Simulation summary

Mo in No. 229, C-Cl pair (interstitial C and Cl on Mo's site), 108-site supercell, pair distance 2.76 Å, no shared host neighbors, C coordinated to 5 Mo by r²SCAN → off-center displacement of Cl 0.54 Å